Task: estimate the PBEsol result for the band of the rock of NH2 bonded to Si (one mode per cell) at the reacting site after the step N-H* + SiMe3(NMe2) → N-SiMe3* + HNMe2 on β-Si3N4(10-10) functionalized with NH2 at 4.5/nm² and NH at 4.5/nm² (1.3 nm² supercell) (remark: not checked against measurements; the product may have lower forms; rough, from few k-points).
Answer: infrared intensity (per cell, summed over both in-plane directions) 220 km/mol